{"formula": "BaAu5Zn", "sg": "I-4m2", "xc": "r2SCAN+rVV10", "theoretical band gap Eg [eV]": 0.00}
{"formula": "intermetallic Zr2CoNiPb2", "sg": "P-4m2", "xc": "MACE-MPA-0 (machine-learned potential)", "V/N [Å3/atom]": 20.3}
{"formula": "vacancy-ordered double perovskite Rb2SnCl6", "case": "same cell size and shape as Cs2SnCl6", "xc": "AM05", "Poisson's ratio (Voigt–Reuss–Hill average)": 0.239, "aggregate compressional wave velocity VP [km/s]": 2.133, "S-wave velocity of the polycrystalline material [km/s]": 1.250, "θD from elastic constants [K]": 127.5}
{"formula": "Y4AsSb2Se", "sg": "Cmmm", "xc": "DFT (LDA)", "remark": "doubtful: it includes the strain energy of another functional's geometry", "energy relative to the P2/m ordering [meV/atom]": 20.93}
{"formula": "intermetallic Fe5Ir", "sg": "P4/mmm", "xc": "SCAN", "total magnetic moment per atom [Bohr magnetons per atom]": 2.32}
{"formula": "Ca2Au2STeF2", "sg": "P4mm", "xc": "vdW-DF3-opt1", "E_f [eV/atom]": -1.93}
{"formula": "C8H7BrO2", "sg": "P-1", "case": "6 GPa", "xc": "PET-OMat-S+D3(BJ) (machine-learned potential)", "remark": "without LO-TO splitting", "highest Γ-point phonon frequency [cm^-1]": 3200}
{"formula": "B4SbAsP2", "sg": "Pm", "case": "[010]–[001] shear strain: +3%", "xc": "TASK", "theoretical band gap Eg [eV]": 0.51}